## cubic V₂MoFe intermetallic [Fm3̄m, No. 225]
r²SCAN results
elastic shear modulus: 102 GPa
Young's modulus: 253 GPa
Poisson ratio: 0.24
mass density: 7.82 g/cc
bulk modulus (K): 165 GPa
universal anisotropy: 0.12

## monoclinic Sr₃Ag₂Sn₄ intermetallic [C2/m, No. 12]
r²SCAN results
atomic volume: 30.4 Å3/atom

## tetragonal Ti₃Au₄ intermetallic [I4/mmm, No. 139]
r²SCAN results
magnetisation μ_0M: 0.063 T
spin polarization P at the Fermi energy: 3 %

## tetragonal Ru₂AgZn₉ intermetallic [P4/mmm, No. 123]
r²SCAN results
hyperbolic bandwidth: 0.00 eV
average interband ε₂ between 800 and 2500 nm: 32

## orthorhombic V₁₂Sn₃Bi intermetallic [Pmmm, No. 47]
r²SCAN results
Bi 6s orbital occupancy per atom: 1.6
centroid of the occupied Bi 6s PDOS (E_F = 0): -12.44 eV
Bi 6p orbital occupancy per atom: 3.7
centroid of the occupied Bi 6p PDOS (E_F = 0): -4.29 eV

## monoclinic CaY₅Bi₆ intermetallic [C2/m, No. 12]
r2SCAN+rVV10 results
reflection dip wavelength λ_dip: 570 nm
reflectivity at the dip wavelength: 34 %

## Ca3IrO6 [R-3]
r²SCAN results
absolute local spin moment on Ir including SOC: 1.13 Bohr magnetons
absolute local spin moment on O including SOC: 0.16 Bohr magnetons

## tetragonal LuRhIn₅ intermetallic [P4/mmm, No. 123]
r²SCAN results
CIE 1976 lightness: 81
a* coordinate in CIELAB color space: 1
b* value: -1
C*: 1

## tetragonal CaNi₄Ga₄ intermetallic [P4₂/nmc, No. 137]
r²SCAN results
unscreened Drude ħω_p: 4.27 eV
minimum principal-axis bare plasma energy ħω_p,min: 4.00 eV
lowest plasmon energy ħω_pl: 14.37 eV
Q_LSP (−ε′/ε″) at 633 nm: 0.35
solar absorptance α_s (opaque): 40 %
visible light transmission (VLT) through a 10 nm film: 34 %

## Ag3Au4Al2 [C2/m]
r²SCAN results
Ag 4d orbital occupancy per atom: 9.8
centroid of the occupied Ag 4d PDOS (E_F = 0): -4.97 eV
Au 5d orbital occupancy per atom: 9.7
centroid of the occupied Au 5d PDOS (E_F = 0): -5.00 eV
Al 3p orbital occupancy per atom: 2.6
centroid of the occupied Al 3p PDOS (E_F = 0): -4.03 eV

## orthorhombic CrCoIr₂ intermetallic [Pmm2, No. 25]
r²SCAN results
mean Bader basin volume V_Bader of Cr: 9.0 Å³
mean Bader basin volume V_Bader of Co: 9.8 Å³
mean Bader basin volume V_Bader of Ir: 16.6 Å³

## rhombohedral Ca₃Al₂(SeO₃)₆ [R3̄c, No. 167]
r²SCAN results
energy above hull (E_hull): 0.0 meV/atom
cohesion energy: 4.65 eV/atom
mass density: 3.96 g/cc

## orthorhombic LaPd₂Zn intermetallic [Pnma, No. 62]
r²SCAN results
Fermi-level DOS projected onto La 5d orbitals (per eV per La atom): 0.89
Fermi-level DOS projected onto La 4f orbitals (per eV per La atom): 0.091
Fermi-level DOS projected onto Pd 4d orbitals (per eV per Pd atom): 0.14
Fermi-level DOS projected onto Zn 3d orbitals (per eV per Zn atom): 0.011

## monoclinic titanium cobalt rhodium antimonide (Ti₂CoRhSb₂) [Pm, No. 6]
r2SCAN shifted to the HSE06 gap results
refractive index n for 589 nm light polarised almost normal to the a–b plane: 6.34
n (E ∥ b, λ = 589 nm): 6.33
n(589 nm) at 3° from the a axis: 6.39

## tetragonal TiPd₆Ag intermetallic [P4/mmm, No. 123]
r²SCAN results
density of states at the Fermi level: 0.83 per eV per atom

## Ag3Sc3SnSe8 [R-3m]
r²SCAN results
real part of the dielectric function at 633 nm: 12
ε_2 at 633 nm: 2.9

## tetragonal Ti₂NbGa₄ intermetallic [I4/mmm, No. 139]
r²SCAN results
Ti-site V_zz: -3.98 ×10²¹ V/m²
electric field gradient asymmetry η at the titanium nucleus: 0.00
absolute value of eQV_zz/h at the titanium nucleus: 23.8 MHz
highest-frequency Ti NQR line: 5.10 MHz
Nb-site V_zz: 7.97 ×10²¹ V/m²
electric field gradient asymmetry η at the niobium nucleus: 0.00

## tetragonal lithium lanthanum platinum germanide (LiLa₂Pt₄Ge₃) [P4̄m2, No. 115]
r²SCAN results
hyperbolic bandwidth: 0.00 eV
average interband ε₂ between 800 and 2500 nm: 33

## monoclinic C₅H₁₀ [P2₁/c, No. 14]
r2SCAN+rVV10 results
atomic volume: 7.2 Å3/atom

## monoclinic Sc₆BiAs₂Te₃ [C2/m, No. 12]
r²SCAN results
CIE 1976 lightness: 65
a* coordinate in CIELAB color space: -1
b* value: -1
C*: 1

## triclinic CH₄O₇P₂Pu [P1̄, No. 2]
r2SCAN+rVV10 results
elastic stiffness C11: 111 GPa
elastic stiffness C12: 29.6 GPa
elastic stiffness C13: 35.7 GPa
elastic stiffness C22: 121 GPa
elastic stiffness C23: 37.5 GPa
elastic stiffness C33: 122 GPa

## monoclinic calcium rhodium germanide (CaRhGe) [P2₁/c, No. 14]
r²SCAN results
optical reflectivity R at 450 nm: 48 %
optical reflectivity R at 550 nm: 44 %
optical reflectivity R at 633 nm: 50 %
optical reflectivity R at 650 nm: 50 %

## tetragonal calcium manganese iron carbide (CaMnFeC₂) [I4̄m2, No. 119]
r²SCAN results
Fermi-level DOS projected onto Ca 3d orbitals (per eV per Ca atom): 0.20
Fermi-level DOS projected onto Mn 3d orbitals (per eV per Mn atom): 0.53
Fermi-level DOS projected onto Fe 3d orbitals (per eV per Fe atom): 1.03
Fermi-level DOS projected onto C 2p orbitals (per eV per C atom): 0.16

## rhombohedral YMgZr₂Ir₄ intermetallic [R3̄m, No. 166]
r²SCAN results
mean atoms-in-molecules (AIM) charge on Y: 1.68 e
mean atoms-in-molecules (AIM) charge on Mg: 1.62 e
mean atoms-in-molecules (AIM) charge on Zr: 1.78 e
mean atoms-in-molecules (AIM) charge on Ir: -1.72 e

## Sc12Co6Pd [Im-3]
r²SCAN results
remark: metallic, and in good metals electrons carry most of the heat
Pugh's ductility index (B/G): 3.46
speed of sound (longitudinal): 4.73 km s⁻¹
transverse wave speed c_T: 2.16 km s⁻¹
average sound velocity: 2.44 km s⁻¹
Debye temperature: 274 K
κ_ph,min: 0.72 W/(m·K)

## monoclinic lanthanum actinium copper sulfide (LaAcCuS₄) [P2₁/m, No. 11]
r²SCAN results
ratio of absorption cross-section to particle volume for a small sphere suspended in water at wavelengths of 400 to 700 nm: 7.3 μm²/μm³
ratio of absorption cross-section to particle volume for a small sphere suspended in water at wavelengths of 700 to 1350 nm: 9.8 μm²/μm³

## orthorhombic SrMgPtZn₂ intermetallic [Imm2, No. 44]
r²SCAN results
Im ε_inter at ħω = 3 eV: 6.4
Im ε_inter at ħω = 5 eV: 3.4

## orthorhombic Ba₃MgZn₃ intermetallic [Cmcm, No. 63]
r²SCAN results
mean Bader basin volume V_Bader of Ba: 34.4 Å³
mean Bader basin volume V_Bader of Mg: 19.2 Å³
mean Bader basin volume V_Bader of Zn: 36.8 Å³

## rhombohedral Ag₂Zr₃OF₁₂ [R3̄m, No. 166]
r²SCAN results
absolute value of eQV_zz/h at the oxygen nucleus: 0.105 MHz
highest-frequency O NQR line: 0.031 MHz

## Ta2Cr4Zn3N3 [C2/c]
r²SCAN results
resistivity × MFP, worst axis: 102 ×10⁻¹⁶ Ω m²

## triclinic C₁₆H₁₂AgClN₂O₄S [P1̄, No. 2]
r2SCAN+rVV10 results
Cl-site V_zz: 0.80 ×10²¹ V/m²
electric field gradient asymmetry η at the chlorine nucleus: 0.45
absolute value of eQV_zz/h at the chlorine nucleus: 1.58 MHz
highest-frequency Cl NQR line: 0.818 MHz

## rhombohedral cesium protactinium oxide (Cs₆PaO₆) [R3̄, No. 148]
r2SCAN+rVV10 results
Cs-site V_zz: -18.0 ×10²¹ V/m²
electric field gradient asymmetry η at the cesium nucleus: 0.71
absolute value of eQV_zz/h at the cesium nucleus: 1.49 MHz
highest-frequency Cs NQR line: 0.302 MHz
O-site V_zz: 3.13 ×10²¹ V/m²
electric field gradient asymmetry η at the oxygen nucleus: 0.18